r²SCAN+rVV10 gives a pseudomorphic Fe film on the bare TiC(100) surface (1 monolayer) a WF of 4.12 eV, a min. distance, first deposited layer to substrate carbon atoms of 1.92 Å, a QTAIM (Bader) charge per atom of the first layer of 0.15 e, a magnitude of the Hirshfeld spin moment per top-layer atom of 3.55 μB and a surface d-band center vs. EF, top layer of -1.62 eV.
rev-vdW-DF2//r²SCAN+rVV10 gives initially clean Pd(110) after adsorption of 18.7 Cl atoms per nm² (0.86 nm² supercell) (remark: a rebuilt layer, which a real surface needn't reach; its electronic state is in doubt; r2SCAN+rVV10 missed its lab check on level shifts; r2SCAN+rVV10's magnetism here may be an artefact) a WF of 5.97 eV and a change in surface work function compared with the surface before modification of 0.93 eV.